Calculated properties

| formula | symmetry | system | functional | result |
|---|---|---|---|---|
| rock-salt ScN | Fm-3m | Hf substituting for Sc, 12.5% Hf | LAK | DOS near E_F (about ±0.4 eV) 0.103 states/eV per atom |
| tetragonal TaCo2LaBa2O8 | P4/mmm | - | r²SCAN+rVV10 | DOS near E_F (about ±0.4 eV) 0.133 states/eV per atom; spin polarisation near the Fermi level -39.77 %; largest atomic spin magnetic moment 2.392 Bohr magnetons |
| rhombohedral Ga3Co4Fe | R-3m | - | optPBE-vdW | DOS near E_F (about ±0.4 eV) 0.587 states/eV per atom; spin polarisation near the Fermi level 2.52 %; largest atomic spin magnetic moment 2.725 Bohr magnetons |
| HfPtPd2 | Cmcm | neutral Pt-on-Hf antisite, 32-atom cell | r²SCAN+SOC | DOS near E_F (about ±0.4 eV) 0.397 states/eV per atom |
| rhombohedral Co6V7 | R-3m | - | DFT-HSE06 | DOS near E_F (about ±0.4 eV) 0.710 states/eV per atom |
| Hf2NbTe6 | C2/m | - | r²SCAN+rVV10 | DOS near E_F (about ±0.4 eV) 0.463 states/eV per atom |
| Ti3AlC2 | P63/mmc | - | HSE03 | DOS near E_F (about ±0.4 eV) 0.254 states/eV per atom |
| orthorhombic Sn2MoNbS8 | Pmm2 | neutral vacant sulfur site (next to 1 Nb and 2 Sn), 24 atoms per supercell | DFT-HSE06 | DOS near E_F (about ±0.4 eV) 0.164 states/eV per atom |
| orthorhombic SnIn3Cu4 | Pmm2 | neutral indium-on-tin antisite defect, 32 atoms per supercell | MS-PBEl | DOS near E_F (about ±0.4 eV) 0.308 states/eV per atom |
| monoclinic Ga4InP3NSb | Cm | - | WC | DOS near E_F (about ±0.4 eV) 0.119 states/eV per atom |
| monoclinic ordered Pt3Ge1.5Si0.5 | C2/m | neutral platinum-on-germanium antisite defect (8-fold site), 30 atoms per supercell | DFT-PBEsol | DOS near E_F (about ±0.4 eV) 0.340 states/eV per atom |
| Mg3TiRh4 | P4/mmm | - | DFT (LDA) | DOS near E_F (about ±0.4 eV) 0.426 states/eV per atom |
| hexagonal NiY2Ge3 | P6/mmm | neutral vacant germanium site, 24 atoms per supercell | DFT (LDA) | DOS near E_F (about ±0.4 eV) 0.486 states/eV per atom |
| Hf3Ni2SiGe3 | Cm | - | DFT-r2SCAN | DOS near E_F (about ±0.4 eV) 0.365 states/eV per atom; enthalpy of mixing ΔH_mix from the C2/m end members Hf3Ni2Si4 and Hf3Ni2Ge4 4.072 meV atom⁻¹ |
| hexagonal Mg15Si | P-6m2 | neutral interstitial nitrogen atom, 48 atoms per supercell | DFT-r2SCAN | DOS near E_F (about ±0.4 eV) 0.364 states/eV per atom |
| Y2Pd3AgAl4 | P-4m2 | neutral Pd vacancy (4-fold site), 30-atom cell | DFT-r2SCAN | DOS near E_F (about ±0.4 eV) 0.576 states/eV per atom |